DFT results

AuAl2 (space group Fm-3m), Li migration by the vacancy mechanism, on Al's site, paired with a vacancy of Al, rich limits set by the pure elements or spontaneous vacancies, ignoring other compounds
functional: RPBE on r2SCAN geometries
remark: the same calculation in r2SCAN missed its lab check; diffusion in real samples may be far faster
activation energy for diffusion including vacancy formation in the gold-rich limit: 1.72 eV
activation energy for diffusion including vacancy formation in the aluminum-rich limit: 2.35 eV

PtAl2 (space group Fm-3m), Ag migration by the vacancy mechanism, on Al's site, paired with a vacancy of Al, rich limits set by the pure elements or spontaneous vacancies, ignoring other compounds
functional: PBEsol on r2SCAN geometries
remark: the same calculation in r2SCAN missed its lab check; diffusion in real samples may be far faster
activation energy for diffusion including vacancy formation in the platinum-rich limit: 2.09 eV
activation energy for diffusion including vacancy formation in the aluminum-rich limit: 3.39 eV

cubic nickel monoaluminide (space group No. 221), Bi diffusion by exchange with a vacancy, solute Bi substituted for Ni plus an Ni vacancy as the starting pair, whose minimum-energy configuration has Bi on the Al site, rich conditions bounded by the pure elements or by vacancies forming spontaneously, ignoring competing phases
functional: r²SCAN
remark: this method missed its lab check; may not be converged with the cell's size; an upper bound; diffusion in real samples may be far faster
activation energy for diffusion including vacancy formation in the nickel-rich limit: 2.80 eV
activation energy for diffusion including vacancy formation in the aluminum-rich limit: 1.74 eV

Rh (space group Fm-3m), Be migration by the vacancy mechanism, on Rh's site, paired with a vacancy of Rh
functional: RPBE on r2SCAN geometries
remark: the same calculation in r2SCAN missed its lab check on differences between solutes
activation energy of diffusion with equilibrium vacancies: 2.80 eV
extrinsic diffusion activation energy (fixed vacancy concentration): 1.05 eV